First-principles data

Within r2SCAN, the (011) surface of GePo2O6 (P21/c) is found to have an E_surf of 0.61 J/m^2.
Within r2SCAN, the (120) facet of BaNb2O6 (Pbam, orthorhombic) is found to have an E_surf of 0.79 J/m^2.
The (33-1) facet of MgZn2Te3 (Cc, monoclinic) was studied in r²SCAN+rVV10, where its E_surf equals 0.44 J/m^2.
The (11-23) surface of Zn3Al2SeS5 (R3) was studied in r²SCAN+rVV10, where its E_surf equals 0.71 J/m^2.
Within PBEsol, the (40-1) facet of In4SbS8 (Cm, monoclinic) is found to have an E_surf of 0.08 J/m^2.
The (01-15) surface of AuSiP (R3m) was studied in r²SCAN+rVV10 (remark: may be polar), where its E_surf equals 1.09 J/m^2.
Within r2SCAN, the (010) surface of MgZnO2 (Pmc21) is found to have an E_surf of 1.16 J/m^2.
The (11-20) facet of K4MnCl6 (R-3c, rhombohedral) was studied in r2SCAN, where its E_surf equals 0.19 J/m^2.
The (12-30) surface of Sm(OH)3 (P63/m) was studied in r²SCAN+rVV10, where its E_surf equals 0.64 J/m^2.
Within r²SCAN+rVV10, the (100) facet of Mg2SnSe4 (Pnma, orthorhombic) is found to have an E_surf of 0.44 J/m^2.
The (111) surface of Mn6FeRh (P4/mmm) was studied in r2SCAN, where its E_surf equals 2.06 J/m^2.
The (110) surface of Y3Mg2Os (Cmmm) was studied in r2SCAN, where its E_surf equals 1.09 J/m^2.
The (211) facet of chalcopyrite LiGaTe2 was studied in r²SCAN+rVV10, where its E_surf equals 0.53 J/m^2.
The (105) facet of Sc4TaN5 (Immm, orthorhombic) was studied in r2SCAN, where its E_surf equals 1.45 J/m^2.
Within r²SCAN+rVV10, the (001) facet of Sb3Te2S2 (C2/m, monoclinic) (remark: perhaps lowered by a distortion) is found to have an E_surf of 0.19 J/m^2.
The (10-2) surface of TlBiP2Se6 (P21/c) was studied in r²SCAN+rVV10, where its E_surf equals 0.29 J/m^2.
Within r2SCAN, the (101) facet of Cu2ZnSiSeS3 (P1, triclinic) is found to have an E_surf of 0.49 J/m^2.
The (001) facet of Cu2CdSnSeS3 (Cm, monoclinic) was studied in r2SCAN, where its E_surf equals 0.31 J/m^2.
The (101) surface of Dy3TlS (Pnma) was studied in r²SCAN+rVV10, where its E_surf equals 1.26 J/m^2.
Within r2SCAN, the (110) surface of AlTa3O9 (Pmc21) is found to have an E_surf of 0.92 J/m^2.
Within PBEsol, the (131) facet of Hf4PdCu (Cmmm, orthorhombic) is found to have an E_surf of 1.89 J/m^2.
The (201) surface of Y4Se7 (P-42m) was studied in r²SCAN+rVV10, where its E_surf equals 0.73 J/m^2.
Within r2SCAN, the (112) surface of Mg2ZrSn (P4/mmm) is found to have an E_surf of 1.15 J/m^2.
Within r2SCAN, the (30-1) surface of Ti5Os (C2/m) is found to have an E_surf of 2.28 J/m^2.